DFT results

Formula	Space group	Functional	Remark	Formation energy from the elements [eV per atom]
Rb4CsH5	R-3m	LDA	doubtful: it includes the strain energy of another functional's geometry	-0.4